DFT results

According to RPBE//r²SCAN+rVV10, the removal of one surface atom as AlCl3(g) on initially unpassivated RuAl(110) with chlorine adsorbed to an areal density of 8.0 atoms/nm² (in-plane supercell area: 1.00 nm2) (remark: not checked against measurements; an upper bound; r2SCAN+rVV10's magnetism here may be an artefact) has a removal energy of the most easily removed site found, with surface species providing any ligands of 1.91 eV.

According to transition-state theory on optB88-vdW//r²SCAN+rVV10, the reaction CoCp2 → C10H9Co* + H* (by C-H scission; CoCp2 = bis(cyclopentadienyl)cobalt) on clean cobalt (0001) surface (supercell area 0.84 nm², p_gas = 10 Pa) (remark: r2SCAN+rVV10 missed its lab check on sticking probabilities; assumes that the H is carried off; crowded by its periodic images; the adsorbed molecule has a nearly broken bond; with estimated vibrations) has a log₁₀ of the net reaction rate per surface site (s⁻¹) at 150 °C, side reactions ignored of 4.3, a log₁₀ of the net reaction rate per surface site (s⁻¹) at 250 °C, side reactions ignored of 4.2, a log₁₀ of the net reaction rate per surface site (s⁻¹) at 350 °C, side reactions ignored of 4.2 and a log₁₀ of the net reaction rate per surface site (s⁻¹) at 450 °C, side reactions ignored of 4.1.